Computed values

| crystal | symmetry | functional | result |
|---|---|---|---|
| neodymium dititanate (Nd2Ti2O7) | P2_1, no. 4 | DFT (r2SCAN) | energy of formation -3.60 eV/atom |
| palladium(IV) oxide (PdO2) | Pnnm, no. 58 | hybrid DFT (HSE06) | theoretical band gap 1.40 eV |
| cubic double perovskite strontium aluminum tantalate | - | r²SCAN+rVV10 | density 6.79 g/cm³; energy above competing phases -71 meV/atom; cohesive energy 6.75 eV/atom |
| LiMgCl3 | Imm2, no. 44 | DFT (LDA) | depth of absorption at 30.4 nm by TDDFT 364.7 nm; depth of absorption at 58.4 nm by TDDFT 12.2 nm; reflectance at 30.4 nm by TDDFT 0.25 %; reflectance at 58.4 nm by TDDFT 7.7 %; depth of absorption at 30.4 nm over that at 58.4 nm 30.0 |